First-principles data

Q: What does r²SCAN+rVV10 give for monoclinic Rb3PCl6 (P2_1/c)?
A: The mean net atomic charge of Rb from Bader analysis is 0.87 e, the mean net atomic charge of P from Bader analysis is 1.22 e and the mean net atomic charge of Cl from Bader analysis is -0.64 e.

Task: estimate the r2SCAN result for LiCuNb2O6 (R3).
Answer: energy above the ground-state hull 51 meV atom⁻¹, cohesive energy 5.98 eV/atom and crystal density 5.39 g cm⁻³

Q: What does r2SCAN give for orthorhombic Cr2MnZnN (Amm2)?
A: The mean net atomic charge of Cr from Bader analysis is 0.80 e, the mean net atomic charge of Mn from Bader analysis is 0.72 e, the mean net atomic charge of Zn from Bader analysis is -0.60 e and the mean net atomic charge of N from Bader analysis is -1.72 e.

Q: What does r²SCAN+U give for orthorhombic Ba2La4CuPtO10 (Cmmm)?
A: The minimum copper–oxygen bond distance d_min is 1.95 Å, the minimum platinum–oxygen bond distance d_min is 2.01 Å, the minimum lanthanum–oxygen bond distance d_min is 2.33 Å and the minimum barium–oxygen bond distance d_min is 2.95 Å.

Q: What does r2SCAN give for orthorhombic TaV2Rh (Ama2)?
A: The interband imaginary permittivity ε″ at 3 eV is 15 and the interband imaginary permittivity ε″ at 5 eV is 12.

Q: What does r2SCAN give for CaHfO3 (P4mm)?
A: The energy above the ground-state hull is 131 meV atom⁻¹, the cohesive energy is 6.92 eV/atom, the crystal density is 6.40 g cm⁻³ and the SOC-corrected formation energy is -3.521 eV/atom.
As measured, CaHfO3 (Pnma) has a formation enthalpy of -433 kcal/mol, or -3.755 eV/atom (298 K).

Task: estimate the r²SCAN+rVV10 shifted to the HSE06 gap result for C6H5BrN2O (P21/c).
Answer: energy at which direct absorption first reaches 1 per micrometre 4.34 eV, calculated energy difference ΔE (absorption onset minus band gap) 0.01 eV, energy at which direct absorption first reaches 10 per micrometre 4.60 eV, α at 589 nm (direct transitions only) 0.00 per μm and ideal solar cell efficiency for a 0.5 μm thick absorber with direct absorption only 0.0 %

Task: estimate the r²SCAN + spin-orbit coupling result for Rb3Ca2Br2Cl5 (I4/mmm).
Answer: spin splitting of the valence band 0.00 meV, valence-band spin-splitting coefficient α 0.00 eV Å, SOC-induced conduction-band spin splitting 0.00 meV and spin-splitting strength α in the conduction band 0.00 eV Å

Task: estimate the r²SCAN+rVV10 result for monoclinic Ba8IrAg2 (C2/m).
Answer: E_f -0.14 eV/atom

Q: What does r2SCAN give for orthorhombic Ti3ZnAl2 (Cmmm)?
A: The volume per atom is 16.0 A^3/atom.

Q: What does r2SCAN give for tetragonal BaFeRhAs2 (I-4m2)?
A: The zz component of the Rh electric-field-gradient tensor in its principal axis system is 2.48 ×10²¹ V/m², the Rh quadrupolar asymmetry parameter ηQ is 0.44, the zz component of the As electric-field-gradient tensor in its principal axis system is -3.99 ×10²¹ V/m², the As quadrupolar asymmetry parameter ηQ is 0.56, the magnitude of CQ(As) is 30.0 MHz and the highest As NQR frequency is 15.8 MHz.

Task: estimate the r2SCAN result for monoclinic Rh5CuIn6 (P2/m).
Answer: reflectance at a wavelength of 450 nm 40 %, reflectance at a wavelength of 550 nm 46 %, reflectance at a wavelength of 633 nm 51 % and reflectance at a wavelength of 650 nm 51 %

Q: What does r2SCAN give for LaAs2P (Pm)?
A: The 44 component of the elastic stiffness tensor in Voigt notation is 34.9 GPa, the 55 component of the elastic stiffness tensor in Voigt notation is 37.1 GPa, the 66 component of the elastic stiffness tensor in Voigt notation is 59.3 GPa, the 15 component of the elastic stiffness tensor in Voigt notation is -6.2 GPa, the 25 component of the elastic stiffness tensor in Voigt notation is -4.5 GPa and the 35 component of the elastic stiffness tensor in Voigt notation is -9.2 GPa.

Task: estimate the r²SCAN+rVV10 result for trigonal K2Hg2SbAs (P3m1).
Answer: E_f -0.43 eV/atom

Task: estimate the r²SCAN+rVV10 result for monoclinic Rb2AcPuS4 (P2/m).
Answer: volume per atom 30.5 A^3/atom

Task: estimate the r²SCAN+rVV10 result for monoclinic Na3UGe2Se6 (C2/m).
Answer: size of the spin moment per uranium atom with spin-orbit interaction included 1.22 μ_B